DFT results

Crystal; Space group; Theory; Remark; Formation energy per atom [eV per atom]; experimental value
trigonal Ag₂MgBaP₂O₈; P3̄, No. 147; SevenNet-0 (machine-learned potential); -; -2.15; -
orthorhombic CdInTlGeSe₄; I222, No. 23; PBEsol; -; -0.36; -
tetragonal Sn₅Fe; I4/mcm, No. 140; HSE06; -; 0.22; -
tetragonal Al₅PtNi₄; P4/mmm, No. 123; r²SCAN; -; -0.75; -
tetragonal Al₅NiCu₄; P4/mmm, No. 123; vdW-DF-C09; -; -0.26; -
monoclinic Ta₂MgO₆; C2/m, No. 12; PBEsol; -; -2.87; -
orthorhombic PtPdRb₂O₄; Amm2, No. 38; LDA; -; -1.20; -
monoclinic PtHfSSe₃; Cm, No. 8; RPA@r²SCAN; -; -0.95; -
trigonal SnC; P3m1, No. 156; PBEsol; -; 1.19; -
monoclinic KSbCl₄; C2/m, No. 12; r²SCAN+D3(BJ); -; -1.42; -
Mg3Cd2ZnTe6; P-4m2; LDA; doubtful: it includes the strain energy of another functional's geometry; -0.57; -
monoclinic C₇H₅As; Pc, No. 7; r²SCAN+D3(BJ); -; 0.26; -
Ba4In; I4/m; PBEsol; -; -0.21; -
orthorhombic SnAgPd₂; Pmmm, No. 47; TPSS; doubtful: it includes the strain energy of another functional's geometry; -0.36; -
trigonal Ba₂GeTe₃; P3̄m1, No. 164; r²SCAN; -; -1.31; -
hexagonal ZrGe; P6₃/mmc, No. 194; HSE06; doubtful: it includes the strain energy of another functional's geometry; -0.67; -
trigonal Ga₇InSe₇S; P3m1, No. 156; PET-OMAD-S+D3(BJ) (machine-learned potential); -; -0.52; -
tetragonal SnAl₂Te; I4̄2d, No. 122; HSE06; -; -0.18; -
monoclinic AlGeTe₃; P2₁/m, No. 11; r²SCAN; doubtful: it includes the strain energy of another functional's geometry; -0.20; -
cubic TaS₂; Pa3̄, No. 205; r²SCAN+D3(BJ); -; -0.84; TaS2 (phase not stated): formation enthalpy -354 kJ/mol (298.15 K)
tetragonal Li₈Cu; I4/mmm, No. 139; PET-OMat-S (machine-learned potential); -; 0.00; -
hexagonal InPtTi; P6₃/mmc, No. 194; LAK; -; -0.60; -
rhombohedral Al₆N₅P; R3, No. 146; WC; doubtful: it includes the strain energy of another functional's geometry; -1.19; -
rhombohedral MoV₂CrO₆; R3, No. 146; PBEsol; -; -2.13; -